Simulation summary

Sc2Pd3Sn2 [R3m] was studied in OFR2, where its volume equals 19 Å³/atom.
Within r²SCAN, Cd4HgS3Te2 [R3m, rhombohedral] (+2.25% shear strain between [11-20] and [1-100]) is found to have an energy relative to the unstrained cell of 0.746 meV/atom and a shear stress of 0.386 GPa.
Within r²SCAN+D3(BJ), CdSbBr [P21/m] (on the lattice of CdSbI) is found to have a lowest optical phonon at the zone centre (negative if imaginary) of 17.08 cm⁻¹.
Ga3AlSbP3 [Pm, monoclinic] was studied in GFN1-xTB (tight binding), where its elastic Debye temperature equals 334.8 K.